{"formula": "barium trisulfide (101) [P4̄2₁m] on top of indium monoselenide (0001) [P6̄m2]", "xc": "r2SCAN+rVV10", "interface separation energy [J m-2]": 0.28, "shortest interfacial contact distance [Å]": 3.29, "dipole-induced potential shift at the interface [eV]": -0.14}
{"formula": "TiSe on AlGaN2(10-10)", "xc": "r2SCAN with HSE06 band edges", "remark": "this method failed its lab check", "electron Schottky barrier [eV]": 1.23, "hole Schottky barrier [eV]": 2.96}
{"formula": "interface between crystalline HfTiC₂ and a-HfSiO₄, interfacial oxygen 2 nm⁻²", "xc": "r2SCAN with HSE06 band edges", "remark": "a learned potential made the glass; doubtful", "hole Schottky barrier [eV]": 4.885}
{"formula": "samarium oxysulfide (011̄1) [P3̄m1] covered by YCu₅ (101̄0) [P6/mmm]", "xc": "r2SCAN+rVV10 with HSE06 band edges", "remark": "this method failed a lab check: a barrier's change between two metals on one substrate; 4f levels left out", "electron Schottky barrier [eV]": 0.89, "hole Schottky barrier [eV]": 3.04}
{"formula": "sodium octafluoroprotactinate(V) (001) [I4/mmm] covered by HfMo₂ (100) [Fd3̄m]", "xc": "r2SCAN+rVV10 with HSE06 band edges", "remark": "this method failed a lab check: a barrier's change between two metals on one substrate", "electron Schottky barrier [eV]": 0.20, "hole Schottky barrier [eV]": 6.11}
{"formula": "K₂HgO₂ (001) [I4/mmm] covered by CoPt (001) [P4/mmm]", "xc": "r2SCAN+rVV10 with HSE06 band edges", "remark": "this method failed a lab check: a barrier's change between two metals on one substrate", "electron Schottky barrier [eV]": 2.52, "hole Schottky barrier [eV]": 0.76}
{"formula": "aluminum arsenide (110) [F4̄3m] grown on copper indium diselenide (110) [I4̄2d], fit 2", "xc": "hybrid DFT (HSE06)", "remark": "this method missed its lab check", "VBM of the film relative to the substrate [eV]": -0.35, "CBM of the film relative to the substrate [eV]": 0.90}
{"formula": "copper antimony disulfide (100) [Pnma] grown on Na₂HgO₂ (001) [I4/mmm]", "xc": "r2SCAN+rVV10 with HSE06 band edges", "VBM of the film relative to the substrate [eV]": 0.69, "CBM of the film relative to the substrate [eV]": -0.46}
{"formula": "gallium nitride/AlₓGa₁₋ₓN (x = 0.75) heterojunction (substrate: Al₀.₆₂₅Ga₀.₃₇₅N(0001))", "xc": "HSE06 + SOC", "CBM of the second layer relative to the first layer [eV]": 0.926, "calculated band gap of the first layer [eV]": 3.293, "calculated band gap of the second layer [eV]": 4.858}
{"formula": "a-Zr₀.₈Mg₀.₂O₁.₈ gate dielectric on monolayer molybdenum disulfide", "xc": "dielectric-dependent PBE0", "remark": "a learned potential made the glass; this method failed its lab check", "calculated band-gap energy of the gate insulator [eV]": 5.876}
{"formula": "TiCu₂Al/gallium phosphide (001) contact", "xc": "DFT (r2SCAN)", "interface energy [J m-2]": 0.94}
{"formula": "R-3m RbLaS2(10-11) on I4/mmm Bi2O2Se(103)", "xc": "r2SCAN+rVV10", "interface separation energy [J m-2]": 0.88, "shortest interfacial contact distance [Å]": 2.34, "dipole-induced potential shift at the interface [eV]": -1.11}
{"formula": "niobium nitride (101̄0) [P6̄m2] on top of AlInN₂ (010) [Pmc2₁] [wurtzite (10-10)]", "xc": "r2SCAN+rVV10", "remark": "this method failed a lab check: work of separation", "interface separation energy [J m-2]": 1.63}
{"formula": "rhodium silicide/gallium nitride (0001) contact", "xc": "DFT (r2SCAN)", "interface energy [J m-2]": 1.74}
{"formula": "samarium/β-Ga₂O₃ (100) contact", "xc": "DFT (r2SCAN)", "interface energy [J m-2]": -9.26}
{"formula": "YRh2 on 4H-SiC(000-1)", "xc": "DFT (r2SCAN)", "interface energy [J m-2]": 1.04}
{"formula": "ZnS₁₋ₓTeₓ (x = 0.375)/ZnₓMg₁₋ₓS (x = 0.1875) heterojunction (substrate: GaAs(001))", "xc": "HSE06 + SOC", "CBM of the second layer relative to the first layer [eV]": 0.267, "VBM of the first layer relative to the second layer [eV]": 1.862, "calculated band gap of the first layer [eV]": 2.030, "calculated band gap of the second layer [eV]": 4.159}
{"formula": "interface between crystalline Zr₃YC₄ and a-HfO₂, interfacial oxygen 2 nm⁻²", "xc": "DFT (r2SCAN)", "remark": "a learned potential made the glass; this method failed its lab check", "Φ_m,eff [eV]": 3.492}
{"formula": "Pnma TiSi(110) on Pn-3m Cu2O(110)", "xc": "r2SCAN+rVV10 with HSE06 band edges", "remark": "this method failed a lab check: a barrier's change between two metals on one substrate", "electron Schottky barrier [eV]": 0.82, "hole Schottky barrier [eV]": 1.13}
{"formula": "Fm-3m ZrO2(110), distorted by relaxation, on Fm-3m TiN(100)", "xc": "r2SCAN+rVV10", "remark": "an idealized interface; this method failed its lab check", "inverse interface capacitance 1/C_i (ions frozen) [m²/F]": 1.3, "added EOT (electronic response only) [Å]": 0.5}
{"formula": "C₄₉-TiSi₂/N-terminated diamond (111) contact", "xc": "DFT (r2SCAN)", "interface energy [J m-2]": 4.18}
{"formula": "monolayer WSSe (S side down) on graphite", "xc": "r2SCAN+rVV10 with HSE06 band edges", "remark": "this method failed a lab check: a barrier's change between two contacts, against spectra", "electron Schottky barrier [eV]": 0.469, "hole Schottky barrier [eV]": 1.461}
{"formula": "aluminum arsenide (110) [F4̄3m] grown on copper aluminum diselenide (110) [I4̄2d]", "xc": "r2SCAN+rVV10", "remark": "this method missed its lab check", "CBM of the film relative to the substrate [eV]": -0.03}
{"formula": "F-43m BAs(110) on Pa-3 PtP2(110)", "xc": "r2SCAN+rVV10 with HSE06 band edges", "VBM of the film relative to the substrate [eV]": 0.63, "CBM of the film relative to the substrate [eV]": 0.63}